First-principles data

Crystal; Symmetry; Case; Functional; Remark; Result
gaseous BiOF; -; name: fluorooxobismuth; binary-encounter-Bethe (BEB) theory on G0W0 levels//ωB97X-D3(BJ); not checked against measurements; "total electron impact ionisation cross-section at 12 eV 0.266 Å²; total electron impact ionisation cross-section at 15 eV 1.07 Å²; total electron impact ionisation cross-section at 20 eV 2.59 Å²; total electron impact ionisation cross-section at 30 eV 4.75 Å²; total electron impact ionisation cross-section at 50 eV 6.66 Å²; total electron impact ionisation cross-section at 70 eV 7.21 Å²"
alpha-germanium; -; (Va_Ge–S_Ge) defect complex, at the measured lattice, charge +1, spin 1/2, about Cs symmetry, nucleus: Ge with 3 Ge at 2.47 to 2.54 Å, 3.52 Å from the atom with the most spin, mean of 2 alike; HSE; "probably depends on the cell's size; sensitive to the k-mesh; the isotropic part lacks core polarization"; "isotropic ⁷³Ge hyperfine constant -37.5 MHz; ⁷³Ge anisotropic hf coupling A_aniso (A∥ = A_iso + 2A_aniso) -2.03 MHz"
the gas-phase ion-pair formation e⁻ + AlMe2(NC4H8) → AlMe2⁻ + NC4H8⁺ (rearranged) + e⁻; -; ligand: pyrrolidino; B2GP-PLYP-D3(BJ)//ωB97X-D3(BJ); not checked against measurements; Eth (thermochemical, 0 K) 8.43 eV
the aqueous equilibrium [Y(H2O)8]³⁺ + Br⁻ ⇌ [YBr(H2O)7]²⁺ + H2O; -; -; ωB97M-V/SMD//B3LYP-D4 with 12 explicit outer waters; "this method missed its lab check; the method's mean absolute error on like measurements is 2.5 log units; a species may have a lower form"; "log stability constant (log₁₀ K) at 25 °C -2.2; standard Gibbs free energy of reaction at 25 °C 12.5 kJ mol⁻¹"
a free-standing (011) film of 5 cation layers cut from polar orthorhombic (Pmn21) HfO2; -; indexed on a 3.4 × 5.1 × 3.8 Å cell, with 1 HF taken up on each face per 43 Å² cell, faces named by its polarization as cut; r2SCAN+rVV10; "not checked against measurements; the film left that phase as it relaxed, and what it became depends on the search"; "average bond length of F with 1 cation neighbor at the face on the positive end of the polarization 1.97 Å; mean net atomic charge (Bader) of F with 1 cation neighbour(s) at the face the polarization points toward -0.74 e; average M–O_3c bond length on the positive polar face 2.12 Å; average net atomic charge (Bader) of oxygen with 3 cation neighbors at the polarization's positive face -1.32 e; average M–O_4c bond length on the positive polar face 2.18 Å; average net atomic charge (Bader) of oxygen with 4 cation neighbors at the polarization's positive face -1.35 e"
elementary step CHC(CF₃)O* + * → CC(CF₃)O* + H* on Ir(100); -; -; RPBE//rev-vdW-DF2; not checked against measurements; ΔrE for separately adsorbed species 0.17 eV
Co (cobalt); P6₃/mmc, #194; freestanding 0.79-nm-thick (0001)-oriented thin film, 4 atomic layers, with 9.6 F atoms/nm² adsorbed in an ordered layer on the top face; RPBE on rescaled PBEsol geometries; a lower magnetic state may have been missed; density of states at the Fermi energy per conductor atom 0.767 states/(eV atom)
initially bare Mo(110), then modified (added N: 4.8 per nm²); -; recoil ejection of Mo from the surface, kick along the outward normal to the Mo atom, which has 10 Mo-Mo and 2 Mo-N bonds to the surface and lies 0.94 Å below the highest atom, 0.84 nm² cell at 0 K, one trajectory after a recoil of 10.45 eV; r2SCAN molecular dynamics; -; "restoring force on Mo at 109.38 fs 2.31 eV/Å; restoring force on Mo at 140.26 fs 1.08 eV/Å; restoring force on Mo at 182.36 fs 0.59 eV/Å; restoring force on Mo at 241.31 fs 0.14 eV/Å"
amorphous In-Ga-Zn oxide (In:Ga:Zn = 3:1:2); -; mean spectrum of 8 random O atoms, defect-free, quenched sample 7, 1 eV broadening, energy scale calibrated to ZnO's measured peak; r2SCAN with half a core hole; "such values missed their lab check; a learned potential made the glass"; "rising-edge energy at 0.25 Mb in the O K-edge absorption spectrum 531.45 eV; normalized first moment of the O K-edge XAS spectrum over 528–548 eV 538.60 eV; O K-edge XAS peak position (1st of 2 peaks) 533.8 eV; hν at the 2nd of 2 O K-edge absorption maxima 537.7 eV"
bare GaN(101̄0); -; "band of the symmetric C-H stretch of CH3 bonded to Si (the lower in wavenumber of 2 such; one mode per cell) at the reacting site after the step SiMe3(NMe2) → SiMe3* + NMe2*, 1.0 nm² cell"; GGA-PBEsol; "not checked against measurements; the product may have lower forms; rough, from few k-points"; infrared band strength per cell, summed over the two in-plane axes 27 km/mol
bare W(110); -; "surface W atom (bonded to 10 W, and to 3 C of the adsorbate; 0.1 Å above the adsorbate-free surface's top heavy atom) beside intact adsorbed Mo(C6H6)2, coverage 0.88 per nm²"; r2SCAN on r2SCAN+rVV10 geometries; partly dissociated, with a bond stretched by over 18%; "ground-state q_Bader(W) 0.41 e; Bader charge on W in the core-hole state, including the charge of the hole -0.20 e"
fluorine at the coincidence-lattice interface of copper (111) with the nitrogen-terminated (0001) face of WC-type TaN; -; one solute atom per 0.66 nm², matched at 4:3 surface cells, rotated by 30°, TaN strained by -0.6% and -0.6%; GGA-PBEsol; "the same calculation in r2SCAN missed its lab check; an idealized interface, with no sites tried inside the TaN; the fracture surfaces are metastable"; ΔW_sep per solute atom (Rice-Wang), solute on the Cu fracture surface, negative for embrittlement -1.86 eV
amorphous SiO₂ film with Mo(110) top and bottom electrodes and 1.8 × 10¹⁴ cm⁻² of extra oxygen; -; "O atom (bonded to 2 Si at 1.65 Å with an angle of 123°; 2.9 Å from the defect's centre; 3.3 Å into the amorphous SiO2 from the electrode's outer plane) at C on O's site (1.4 Å outside the electrode's outer plane) in a stack"; LAK ΔSCF on r2SCAN geometries; "atoms' shifts narrowly missed their lab check; one small model of the interface; the stack has a lower, rebuilt form; the oxide's binding energies are probably too high"; Fermi-level-referenced O 1s binding energy (calibrated with one measured line) 531.66 eV
anatase-type TiO₂ doped with 1 Ti-site V and 1 O-site N per 16 formula units; -; lowest arrangement found, stress-free; r2SCAN+rVV10; "this method missed its lab check; these methods wrongly put other TiO2 phases below rutile"; E_rel (rutile reference) 0.2 meV per formula unit
sixfold-coordinated site on the α-AlF₃ (011̄2) surface; -; reaction Al* + 3 F* + H2O(g) → Al vacancy + AlF2(OH)(g) + HF(g) at a top Al atom (originally bonded to 6 F), 1.92 nm² cell; ωB97M-V//r2SCAN+rVV10; r2SCAN+rVV10 missed its lab check on which materials etch; net reaction energy per atom removed 5.96 eV
reaction Sc(Me-amd)Cp2(g) + 27/5 Al(CH3CH(CH2)CH3)3(g) → Al3Sc(s) + 12/5 AlCp(g) + 81/5 CH3C(CH2)CH3(g) + 2 HCN(g) + 53/5 H2(g); -; Me-amd: N,N'-dimethylacetamidinate; r2SCAN+rVV10//rev-vdW-DF2; this method missed its lab check, putting depositions too far uphill; "electronic contribution to the reaction energy 22.11 eV; ΔG_rxn (200 °C, each gas at 1 bar) 1.83 eV; ΔG_rxn (300 °C, each gas at 1 bar) -1.74 eV; ΔG_rxn (400 °C, each gas at 1 bar) -5.32 eV"